DFT results

compound, symmetry, method, effective electron mass at 16° to the ab-plane normal [m₀], b-axis electron effective mass [m₀], electron m* at 16° relative to the a axis [m₀]
U₂AmO₆, P2, r²SCAN+U, 4.7, 9.1, 14